Compound, System, Theory, Remark, "ΔE_ads, reactive, from the gas phase (exothermic < 0) [eV]"
"F2 adsorbed on Ge(100)-(2×1), with one OH and one H on each dimer, and every OH on the same side of the row", "coverage 0.78 per nm², reacted: split into 2 × F (on Ge), 1 F-F bond opened", ωB97M-V//r²SCAN+rVV10, not checked against measurements, -6.60